First-principles data

RPBE gives silver diffusion along the Σ5 (310)[001] symmetric tilt grain boundary in fcc gold (remark: the same calculation in r2SCAN missed its lab check) an activation energy for migration of the Ag–vacancy pair on Au sites along [001] of 0.48 eV.